DFT results

compound  space group  system  functional  result
L10 NiFe(110) surface  -  film thickness 7.0 Å  r²SCAN  magnetic moment 1.9 μB/atom
MoGe2(100) surface  Pnma, No. 62  film thickness 9.5 Å  PBEsol  surface energy 2.0 J/m2